Formula, Space group, Method, Remark, Formation energy [eV/atom], lab value
Zn2SSe, "R3m, rhombohedral", r2SCAN, doubtful: it includes the strain energy of another functional's geometry, -0.9, -
Sr2ZrHfO6, P4/mcc, PBEsol, -, -3.4, -
Pd2EuSi, "Pnma, orthorhombic", PBE+U, -, -0.7, -
V3Au2S6Te, "P-62m, hexagonal", vdW-DF-cx, -, -0.9, -
HfGeSi2O8, "P1, triclinic", revPBE, doubtful: it includes the strain energy of another functional's geometry, -2.4, -
Pt6PbSi2, P-62m, PBEsol, -, -0.3, -
PtPdNi2Si4, Pm, PET-OMat-S (machine-learned potential), -, -0.5, -
GeSb2Se2Te2, Imm2, WC, -, -0.1, -
SnPtBa, "P-6m2, hexagonal", MACE-MPA-0 (machine-learned potential), -, -0.8, -
Cu2PtCo, "Pmmm, orthorhombic", MACE-MPA-0 (machine-learned potential), -, 0.0, -
MnScB3C, "Pbam, orthorhombic", PBE, -, -0.5, -
NbHfCaNaO6, "F-43m, cubic", PBEsol, -, -3.0, -
Sn2Pb3Si3, P3m1, r2SCAN, -, 0.2, -
W3Ge2Si4, "Cm, monoclinic", LDA, -, -0.3, -
YP, Fm-3m, PBEsol, -, -1.7, formation enthalpy -73.7 kcal/mol (NaCl type)
Sn5CdMg2O8, "Pm, monoclinic", LDA, -, -1.6, -